Computed values

r²SCAN on r²SCAN+rVV10 geometries predicts that an isolated slab with 8 metal-atom layers built from bulk ferroelectric Pca21 Hf0.5Zr0.5O2 in the (011) orientation (alternating hafnium and zirconium planes, polar direction c, 1 by 2 cell of area 75 Å² in which the positive face gains 1 F⁻ and the negative face has 1 O replaced by F) (remark: not checked against measurements; includes the effect of the field from its faces' net charge; rough, as the bare film leaves this phase) has an energy change from the bare film (per pair of charges put on the faces, taking up HF and giving off H2O, negative if favorable) of -1.037 eV.
rev-vdW-DF2 gives the loss of one Cl atom from adsorbed RuCl(CO) to the Ru(0001) surface, leaving Ru(CO)* and Cl* (remark: this method puts whole depositions too far uphill) a reaction energy (each species adsorbed separately) of 0.12 eV.
transition-state theory on rev-vdW-DF2//r²SCAN+rVV10 gives bis(cyclopentadienyl)ruthenium adsorbed on native copper oxide modeled as Cu2O(100) with 5.6 bridging OH nm⁻² (1.43 nm² periodic slab, gas held at 10 Pa) (remark: not checked against measurements) a log10 of the equilibrium fractional coverage by the intact molecule, ignoring reactions (250 °C) of -6.8.
ωB97M-V//ωB97X-D3(BJ) predicts that the gas-phase dissociation GaCl2(OMe)⁺ → GaCl(OMe)⁺ + Cl (remark: not checked against measurements) has a dissociation energy at 0 K of 1.97 eV.
RPBE + dilute-defect thermodynamics with r²SCAN vibrations predicts that a molybdenum vacancy (V_Mo) in MoAl5 (#167) (remark: the same calculation in r2SCAN missed its lab check on diffusion in compounds) has a log10 of the equilibrium concentration per lattice site at 400 °C (stoichiometric crystal) of -7.7, a log10 of the equilibrium concentration per lattice site at 400 °C (0.2 at.% excess Al) of -4.8 and a log10 of the equilibrium concentration per lattice site at 400 °C (0.2 at.% excess Mo) of -17.6.
r²SCAN-D4//ωB97X-D3(BJ) gives gaseous C2H3F (name: fluoroethylene) an adiabatic ionization energy of 9.99 eV.
HSE06 on r²SCAN geometries gives an O atom (bonded to 1 In and 2 Ga; 4.00 Å from the defect) at interstitial H (charge +1; as a hydroxyl; nearest metals Ga at 2.4 Å, Zn at 2.5 Å, Ga at 2.7 Å, Ga at 3.4 Å and Zn at 3.5 Å) in low-density amorphous InGaZnO4 (5.24 g/cm³) (remark: such values missed their lab check; a learned potential made the glass) a quadrupole coupling C_Q of ¹⁷O of 5.61 MHz.
r²SCAN predicts that tin-site gadolinium (Gd_Sn) in rutile SnO2 (#136) has a Bader charge of the Gd atom (defect charge -1) of 2.24 e.
r²SCAN with semicore states gives an O atom (bonded to 2 In and 3 Zn at 2.00 to 2.39 Å) in amorphous In-Zn oxide (In:Zn = 1:3) (defect-free, quenched sample 2) (remark: such values missed their lab check; a learned potential made the glass) a quadrupole coupling C_Q of ¹⁷O of -2.42 MHz.
r²SCAN + a Boltzmann size-effect model gives B20 CoSi ((110) single crystal, in-plane transport perpendicular to [001], fully diffuse surface scattering (p = 0)) (remark: not checked against measurements; its bulk resistivity comes from a calculation that missed its lab check; leaves out conduction by topological surface states) a thin-film resistivity at 295 K (5 nm thick) of 187 μΩ cm, a thin-film resistivity at 295 K (10 nm thick) of 136 μΩ cm and a thin-film resistivity at 295 K (20 nm thick) of 106 μΩ cm.
RPBE + a Boltzmann size-effect model gives cubic Laves phase Al2La (Fd-3m) (averaged over orientations, single crystal with fully diffuse surfaces) (remark: not checked against measurements; its bulk resistivity comes from a calculation that missed its lab check) a thin-film resistivity at 295 K (5 nm thick) of 73.1 μΩ cm, a thin-film resistivity at 295 K (10 nm thick) of 64.5 μΩ cm, a thin-film resistivity at 295 K (20 nm thick) of 60.3 μΩ cm and a thin-film resistivity at 295 K (50 nm thick) of 58.0 μΩ cm.
GGA-PBEsol gives wurtzite-type AlN with boron substituted on 16.7% and gadolinium on 16.7% of the cation sites (single-domain, fully relaxed Al32B8Gd8N48 supercell, one special quasi-random structure) (remark: not checked against measurements) an elastic constant C11 of 233 GPa, an elastic constant C12 of 102 GPa, an elastic constant C13 of 110 GPa, an elastic constant C33 of 273 GPa and an elastic constant C44 of 86 GPa.